Compound & Symmetry & Case & Functional & Remark & log10 of the vacancy concentration per host atom required to trap 50% of the C at 100 °C & log10 of the vacancy concentration per host atom required to trap 50% of the C at 400 °C & log10 of the vacancy concentration per host atom required to trap 50% of the C at 800 °C \\
\hline
Ni2Si & Pnma, orthorhombic & bound C–vacancy pair, with the vacancy on the Si site, & RPBE on rescaled r²SCAN geometries & not checked against measurements & -16.3 & -9.5 & -6.3 \\